DFT results

crystal, symmetry, case, method, calculated VBM–CBM gap [eV], measured
MnNi2Au, "Pmm2, #25", -, DFT (r2SCAN), 0.0, -
MoIr, "R-3m, #166", "biaxially strained by +4.5% in the (0001) plane, cell otherwise fixed", DFT (PBEsol), 0.0, "unstrained MoIr (Pmma): band gap 0 eV (a metal, no gap)"
YSc2In2N5, "Imm2, #44", -, PBEsol0, 2.7, -
VTa2NbO8, Imm2, -, DFT (PBEsol), 0.0, -
Hf3ZrSe8, "P-4m2, #115", at a pressure of 12 GPa, DFT (PBE), 0.0, -
WSiO4, "I4_1md, #109", -, DFT (PBE), 0.3, -
Si11GeN16, "P1, #1", uniaxial strain ∥ [001]: +2%, HSE06@PBE, 5.8, -
Te, "P3_121, #152", -, RPBE, 0.4, band gap 0.33 eV (hexagonal)